Computed values

When a Mg-for-Zr substitution complexed with a Nb-for-Zr substitution (Mg$_{Zr}$–Nb$_{Zr}$) in m-zirconium oxide is calculated with PBE0, the (−2/−1) CTL above the VBM is 4.63 eV and the (−3/−2) CTL above the VBM is 5.22 eV.
We ran hybrid DFT (HSE06) on a Cl-for-S substitution (Cl$_{S}$) in orthorhombic Ag1 Cu2 P1 S4 (Pmn2$_1$) (4b position, fractional coordinates 0.22, 0.66, 0.63) (remark: further charges may be stable) and found that its (−1/+1) CTL above the VBM is 1.08 eV and its (−1/+1) CTL below the CBM is 1.34 eV.
When a Ge-for-Ga substitution (Ge$_{Ga}$) in cubic Ga1 Pt1 Ta1 (F$\bar{4}$3m) is calculated with r²SCAN with HSE06 band edges (remark: further charges may be stable), the (0/+1) CTL above the VBM is 1.62 eV and the (0/+1) CTL below the CBM is 0.01 eV.
We ran hybrid DFT (HSE06) on an O-for-P substitution (O$_{P}$) in monoclinic Al2 In1 P3 (Cc) (4a (0.14, 0.09, 0.39)) and found that its (−1/+1) CTL above the VBM is 1.33 eV and its (−1/+1) CTL below the CBM is 0.99 eV.